Computed values

* LiBaSb (No. 194): MN15 calculated smallest direct gap 2.344 eV
* TiTa3Si2 (No. 42), +1.5% (001) biaxial strain: LDA calculated band gap 0.00 eV
* Ga2Al2BAs5 (No. 160), +1% (10-10) biaxial strain: r2SCAN (remark: without LO-TO splitting) highest zone-center phonon frequency 629 cm⁻¹
* AuZnGe (No. 216): SevenNet-l3i5 (machine-learned potential) (remark: without LO-TO splitting) highest zone-center phonon frequency 125 cm⁻¹
* PbPdPt2O6 (Cmmm): MACE-MPA-0 (machine-learned potential) volume 12.9 Å³ per atom
* Cs2LaBiTe4 (No. 10): r2SCAN+D4 calculated smallest direct gap 1.914 eV
* ordered Cd0.2Hg0.8Te (No. 44): HSE06 calculated band gap 0.17 eV [experiment: Cd0.2Hg0.8Te (alloy, F-43m): band gap = 0.16 eV (298 K, optical absorption)]
* CaYNO (P4/mmm): B1WC volume 13.9 Å³ per atom
* AgAlSO5 (No. 15): PBEsol bulk modulus 98 GPa
* Cd5Cu (Pmmm): PBEsol density of states within about 0.2 eV of the Fermi level 0.284 states/eV per atom, Drude plasma energy (mean over directions) 9.241 eV, resistivity times mean free path, ρλ (mean over directions) 8.561 10⁻¹⁶ Ω m²
* MnP-type WP (Pnma), +2% biaxial strain in the (010) plane, other dimensions held: HSE06 lowest optical phonon at the zone centre (negative if imaginary) 114.6 cm⁻¹
* YPdZn4 (No. 160): HSE06 volume 17.0 Å³ per atom
* gallium sesquioxide (Ga2O3) (No. 148), with the lattice vectors of Al2O3: GW (G0W0@HSE06) calculated band gap 7.02 eV [experiment: unstrained Ga2O3 (monoclinic, C2/m): band gap = 4.9 eV]
* aluminum orthoarsenate (AlAsO4) (No. 4): HSE06 calculated smallest direct gap 6.330 eV
* Sn3PbSi2 (Imm2), on the lattice of Sn3GeSi2: PET-OMAD-S (machine-learned potential) (remark: without LO-TO splitting) highest zone-center phonon frequency 361 cm⁻¹
* LaIr5Al2 (No. 139): LDA density of states within about 0.2 eV of the Fermi level 0.550 states/eV per atom